Simulation summary

1. InGaZnO4 (amorphous, low density, 5.24 g/cm³), In atom (with a share of the trapped electrons; neighbours O at 2.12, 2.12, 2.16 and 2.50 Å; nearest metal Zn at 2.69 Å; 1.7 Å from the defect) at an O vacancy holding one H (charge -1; as H on metal; the missing O was bonded to 2 In and 2 Zn; nearest metals In at 1.7 Å, Zn at 1.8 Å, In at 2.1 Å, Zn at 2.3 Å and Ga at 3.4 Å): LAK on r2SCAN geometries (remark: such values missed their lab check, which had only other elements; a learned potential made the glass; it may ionize in a larger cell; metals trap two of the electrons, and in HSE06 such forms are almost never as stable as charge +1) QCC C_Q for In-115 -326 MHz, EFG asymmetry parameter η 0.51